DFT results

1. bare Cu(111), bis(diethylamino)silane adsorbed on a full inhibitor layer of butanethiol (bound by BuSH → C4H9S* + ½ H2; 6.1 per nm²), 1.48 nm² cell, gas at 10 Pa: transition-state theory on rev-vdW-DF2//r²SCAN+rVV10 (remark: not checked against measurements; with estimated vibrations) log10 of the equilibrium fractional coverage by the intact molecule at 250 °C, ignoring reactions -11.5
2. methylated amorphous SiO2 (a model of SiOCH), with 2.8 Si-CH3 and 1.4 OH per nm², reaction O-H* + SiH(NMe2)3 → O-SiH(NMe2)2* + HNMe2 (SiH(NMe2)3 = tris(dimethylamino)silane), 1.45 nm² cell: ωB97M-V//r²SCAN+rVV10 (remark: not checked against measurements; one patch of a glass that a learned potential made; the slab may have a lower form) ΔEr for forming the adsorbed products from the non-interacting reactants -1.45 eV, byproduct desorption energy, E_des 0.39 eV